compound & space group & system & method & result & observed \\
\hline
orthorhombic SiO$_{2}$ & Pna2$_{1}$ & - & HSE06@PBE & theoretical largest E$_{g}$ near the Fermi energy 7.516 eV; theoretical highest occupied to lowest unoccupied eigenvalue gap 7.516 eV & SiO2 (phase not stated): band gap = 8.8 eV (approximate value) \\
NiRu & P4/mmm & - & GGA-PBE & average volume per atom 12.4 Å³ per atom & - \\
tetragonal Ba$_{2}$SrTi$_{3}$O$_{9}$ (barium strontium titanium oxide) & P4mm & substitutional Zr on the Ti site (ZrTi) (site 2 of 3), 1 in every 6 substituted & optB86b-vdW & theoretical largest E$_{g}$ near the Fermi energy 2.376 eV; theoretical highest occupied to lowest unoccupied eigenvalue gap 2.376 eV & - \\
pyrite-type RhSe$_{2}$(0 0 1) surface & - & d$_{slab}$ = 9.1 Å & GGA-PBE & DOS near E$_{F}$ (about ±0.2 eV) 0.521 states/eV per atom & - \\